Calculated properties

Calculations on ZrO2:(Sr,Ta) in the polar Pca2₁ phase, on 3.12% and 6.25% of cation sites respectively (stress-free, one quasi-random Zr29Ta2SrO64 cell) with r2SCAN+rVV10 yield a mean BEC of Ta of 6.30 e, a mean BEC of Zr of 5.38 e, a mean BEC of Sr of 2.64 e and a mean BEC of O of -2.68 e.
With ωB97M-V/SMD//B3LYP-D4, we obtain for the second transition state in the aqueous cleavage of the Si-O bond of Si(OH)2(O⁻)-OSiH3 (a cluster model of SiO2 in an alkali) by H3PO4 (3 further explicit waters, etchant at 1 mol/L, associative path; at this point: Si-O breaks and H transfer) a Wiberg bond order (WBO) of the silicon–oxygen bond to the leaving group of 0.40, an IAO atomic charge at the Si centre of 1.87 e and a charge of the departing O atom in the intrinsic atomic orbital basis of -0.92 e.
Calculations on LiPd in P-6m2, no. 187 with LAK (remark: not checked against measurements) yield a ρ₀λ product along a (constant mean free path approximation) of 9.38 ×10⁻¹⁶ Ω m², a ρλ along the c axis at constant λ of 30.9 ×10⁻¹⁶ Ω m² and a ρλ averaged over directions at constant λ of 12.2 ×10⁻¹⁶ Ω m².
Calculations on an In atom (neighbours O at 2.06, 2.15, 2.15 and 2.35 Å; H at 1.86 Å; nearest metal Ga at 2.92 Å; 1.86 Å from the defect) at an O vacancy holding one H (charge 0; as H on metal; the missing O was bonded to 2 In and 1 Ga; nearest metals Zn at 1.7 Å, Ga at 1.9 Å, In at 2.4 Å, In at 2.5 Å and In at 3.8 Å) in non-crystalline In–Ga–Zn oxide with [In]:[Ga]:[Zn] = 1:2:1 with HSE06 on r2SCAN geometries (remark: not checked against measurements; a learned potential made the glass; it may ionize in a larger cell; this method's Ga and In couplings were 30 to 70% too small in two measured radicals; the isotropic part lacks core polarization; this form is never the stable one in HSE06) yield a ¹¹⁵In Fermi contact hyperfine coupling of 1991 MHz, a ¹¹⁵In hyperfine coupling tensor principal component (smallest in magnitude) of 1937 MHz, a principal ¹¹⁵In hyperfine coupling constant of intermediate magnitude of 1938 MHz and a largest-magnitude principal value of the ¹¹⁵In hyperfine tensor of 2096 MHz.